Compound	Space group	System	Theory	Remark	Core-level Be 1s binding-energy shift (relative to Be on Al's site at charge -1) [eV]
wurtzite AlN	P63mc	Be on Al's site next to Hf on Al's site, charge 0, atom: Be with 4 N at 1.79 to 1.91 Å, part of the defect	r2SCAN ΔSCF	such values missed their lab check, which had only other elements	0.63